Compound	Symmetry	Theory	Result
C16H13Br2NO	#11	r2SCAN+rVV10	EFG V_zz (O) 13.6 ×10²¹ V/m²; η of the EFG at O 0.37; magnitude of the O quadrupole coupling constant 8.41 MHz; highest pure quadrupole resonance frequency of oxygen 2.46 MHz; EFG V_zz (N) -7.26 ×10²¹ V/m²; η of the EFG at N 0.00
AcGeIrO6	#163	r2SCAN meta-GGA	hull distance 15 meV atom⁻¹; E_coh per atom 5.53 eV per atom; calculated density 7.96 g cm⁻³; spin-orbit-corrected formation energy per atom -2.028 eV per atom